DFT results

the reaction Al(N(CH3)2)2I* → Al(N(CH3)2)I* + N(CH3)2* on Al/Cu-terminated η2-CuAl(001) (axes b < c < a) was studied in rev-vdW-DF2 (remark: this method puts whole depositions too far uphill), where its ΔE_rxn (species adsorbed separately) equals 0.30 eV.
NH3(ads) → NH2(ads) + H(ads) on Rh(111) at an O precoverage of 11.9 nm⁻² (slab area 1.01 × 10⁻¹⁴ cm² per cell) was studied in r²SCAN+rVV10//rev-vdW-DF2 (remark: not checked against measurements; the slab's lower magnetic state isn't used), where its ΔE_rxn (species adsorbed separately) equals 1.48 eV.
the reaction CH3CH2I* → CH2CH2I* + H* on Ir(111) precovered with 2.9 PF3 per nm² (1.03 nm² cell) was studied in optB88-vdW//rev-vdW-DF2 (remark: not checked against measurements), where its ΔE_rxn (species adsorbed separately) equals 0.22 eV.
Within RPBE//rev-vdW-DF2, SiClF3* → SiClF2* + F* on Co/Si-terminated CoSi2(110) (remark: not checked against measurements) is found to have a ΔE_rxn (species adsorbed separately) of -0.16 eV.
Within rev-vdW-DF2, SiH3CH3* → SiH2CH3* + H* over Si-terminated TaSi2(10-12) in the presence of 7.9 CH3 per nm² (slab area 1.53 × 10⁻¹⁴ cm² per cell) (remark: not checked against measurements; the surface itself rearranges; the layer rearranges into a lower form than its reference; an adsorbed state may be short-lived; the layer rearranges into a higher form than its reference, and a lower one may exist; the layer has a lower arrangement that the search missed) is found to have a ΔE_rxn (species adsorbed separately) of -0.50 eV.
The reaction Ge-O + HBr → Ge-Br + H-O of one molecule with one Ge-O bond in non-crystalline GeO2 (attack on Ge bonded to 4 O, cleaving one typical 1.75 Å bond to O that bridges 2 Ge at 135°) was studied in PBE0-D3(BJ) on r²SCAN+rVV10 geometries (remark: the same calculation in r2SCAN+rVV10 missed its lab check on reaction energies; a learned potential made the glass; the attacked bond doesn't fully break), where its ΔrE relative to the infinitely separated molecule and glass, negative if exoergic equals 0.35 eV.
AlBrCl2* → AlCl2* + Br* on the Al-terminated D0₂₃ ZrAl3(110) surface was studied in RPBE//rev-vdW-DF2 (remark: this method puts whole depositions too far uphill), where its ΔE_rxn (species adsorbed separately) equals -0.16 eV.
The etch step (*Si)2(*SiH)SiH + H(g) → (*Si)2SiH2 + *SiH• (H• breaking the Si-Si dimer bond; biaxially strained by +2%) on Si(100)-2×1 with the dangling bond of every dimer atom saturated by one H (simulation box with 1.23 nm² in-plane area) was studied in RPBE//r²SCAN+rVV10 (remark: not checked against measurements), where its reaction energy ΔEr (product relative to isolated reactants) equals -1.14 eV.
The reaction Cl* + H* → HCl (ligand's removal by adsorbed hydrogen; following HCl → Cl* + H*) on Cu(111) clean surface (slab model with a 0.88 nm² lateral cell) was studied in RPBE//r²SCAN+rVV10 (remark: not checked against measurements), where its reaction energy with products at infinite separation equals 0.61 eV, its reaction energy to the adsorbed products, before desorption equals 0.73 eV and its energy cost of desorbing the gaseous product from the surface equals -0.12 eV.
Within r²SCAN+rVV10, the reaction O-H* + InCp → O-In* + CpH (first ligand exchange) on hydroxylated monoclinic-phase HfO2(-111) at 2.3 terminal plus 2.3 bridging OH per nm² (simulation box cross-sectional area: 1.31 nm2) (remark: not checked against measurements; other bonds change too) is found to have a reaction energy from separated reactants to separated products of -0.03 eV, a ΔE (separated reactants → adsorbed products, before desorption) of -0.61 eV and a ΔE for desorption of the volatile product of 0.58 eV.
Within optB88-vdW//rev-vdW-DF2, CH4* → CH3* + H* on the Al-terminated Ni2Al3(10-11) surface (remark: not checked against measurements) is found to have a ΔE_rxn (species adsorbed separately) of -0.53 eV.
The etch step *SnCl2 + HCl(g) → *SnCl2-Cl + H (on 1 O) (HCl splitting its H-Cl bond; once the site has reacted with 2 HCl) on clean rutile SnO2(110) surface (simulation box with 1.29 nm² in-plane area) was studied in rev-vdW-DF2//r²SCAN+rVV10 (remark: not checked against measurements; a surface atom is also pulled from its site; other bonds change too; sensitive to the slab's thickness; the product isn't quite the equation's), where its reaction energy ΔEr (product relative to isolated reactants) equals -1.91 eV.
The etch step (*N)2SiF2 + Cl(g) → (*N)SiClF2 + *N• (Cl• breaking the Si-N back bond, from the Si side; once the site has reacted with 1 HF) on amorphous Si3N4 with 4.3 F and 4.3 NH per nm² (bonded neighbors of one Si in the initial state: F (1.58 Å), F (1.58 Å), N (1.73 Å), N (1.74 Å), lateral cell area 1.16 nm²) was studied in r²SCAN+rVV10 (remark: not checked against measurements; its edge-sharing tetrahedra may be unusually reactive; one patch of a glass that a learned potential made; one site of one small amorphous model; the product is barely a minimum; the surface is metastable, as it has a lower form; without the halogen atom's spin-orbit coupling), where its ΔE from the separated reactants to the product equals -0.11 eV.
Within r²SCAN+rVV10, the reaction In (adatom) + As (top layer) → In (top layer) + As (adatom) (an adatom's exchange into the top layer) on clean Si(001)-(2×1) with its surface layer replaced by As (slab model with a 2.36 nm² lateral cell) (remark: not checked against measurements) is found to have a reaction energy (ΔE_rxn) of 0.77 eV.
the dissociation of adsorbed PH into adsorbed H and P on Pt(111) was studied in rev-vdW-DF2 (remark: not checked against measurements), where its ΔE_rxn (species adsorbed separately) equals -0.48 eV.
The reaction Si-O + H2S → Si-SH + H-O of one molecule with one Si-O bond in organosilicate glass (SiCOH) with CH2 as a quarter of its bridges (modelled as Si32C16O48H32) (at one 1.62 Å bond picked for a low product, with the attacked Si bonded to 4 O, and the leaving O to 2 Si at an angle of 131° to the bond) was studied in r²SCAN+rVV10 (remark: this method missed its lab check on reaction energies; the glass is a bond-switching model), where its ΔrE relative to the infinitely separated molecule and glass, negative if exoergic equals 0.33 eV.